Compound & Space group & Case & Theory & Result \\
\hline
SrAuZn & Pnma & - & SOGGA & electronic DOS in a window of about ±0.4 eV centered on the Fermi energy 0.567 states/eV per atom \\
Ag₃Pt(100) & I4/mmm, no. 139 & 6.1 Å film & vdW-DF3-opt1 & vacuum work function 4.94 eV \\
FeHfInRh & F4̄3m, no. 216 & silicon-on-indium substitution, 1 in 8 & r²SCAN & electronic DOS in a window of about ±0.4 eV centered on the Fermi energy 0.524 states/eV per atom \\
BiInNi & F4̄3m, no. 216 & aluminum-on-nickel substitution, 1 in 8 & r²SCAN & substitutional energy 0.81 eV \\